Q: What does r2SCAN give for indium(III) telluride (In₂Te₃) in P2₁/m, No. 11?
A: The D_calc is 5.673 g cm⁻³, the average nearest-neighbor distance is 2.808 Å, the lattice constant a is 7.888 Å, the unit-cell parameter b is 4.263 Å, the unit-cell parameter c is 10.70 Å and the lattice parameter β (conventional cell) is 94.84 degrees.
In experiments on In2Te3 (sphalerite, F-43m), the density is 5.8 g/cm³ (high-temperature form).

Q: What does AM05 give for In₄AlAs₅ in R3m, No. 160?
A: The calculated bandgap is 0.00 eV.

Q: What does PBEsol+DMFT give for AlNi in R3̄m, No. 166?
A: The largest local d moment surviving at long times in the paramagnet is 0.045 μ_B, the maximum instantaneous local moment of a d shell is 0.961 μ_B and the quasiparticle mass renormalisation is 1.213.

Q: What does r2SCAN+rVV10 give for AlBN₂ in Cm, No. 8 (-1.5% (001) biaxial strain)?
A: The strain energy is 7.590 meV atom⁻¹ and the average in-plane normal stress (+ tensile, − compressive) is -8.893 GPa.